1. YCd4SbSO3 in P4mm: PBE (remark: doubtful: the cell and its end members may not have kept one structure) mixing energy relative to YCd4SbO4 and YCd4SbS4 in the P4/mmm structure 49.88 meV per atom